Computed values

## RuCo2 (0001) (space group P-3m1, trigonal), 6.1 Å film
PBEsol results
remark: not the ground state
surface energy: 2.70 J/m2

## Ni2In3 (0001) (space group P-3m1, trigonal), 10.6 Å film
SevenNet-0 (machine-learned potential) results
surface energy: 0.61 J/m2

## VWSi4 (100) (space group C2/m, monoclinic), 3.9 Å film
PBE results
surface energy: 2.21 J/m2

## ordered Hf0.5Ti0.5Si (100) (space group Pmn21, orthorhombic), 5.6 Å film
PW91 results
remark: doubtful: it includes the strain energy of another functional's geometry
surface energy: 1.82 J/m2

## ordered Sn0.5Ge0.5O2 (010) (space group Cmmm, orthorhombic), 9.8 Å film
PBEsol results
surface energy: 1.21 J/m2

## BiSbSeTe2 (010) (space group Cm, monoclinic), 8.5 Å film
PBE+D3 results
remark: doubtful: it includes the strain energy of another functional's geometry
surface energy: 0.62 J/m2

## Ti2Pd3 (001) (space group Cmcm, orthorhombic), 4.6 Å film
r2SCAN results
remark: doubtful: it includes the strain energy of another functional's geometry
surface energy: 1.64 J/m2

## BaZn2As2 (space group Pnma), (010) surface, 6.3 Å film
LDA results
surface energy: 0.79 J/m2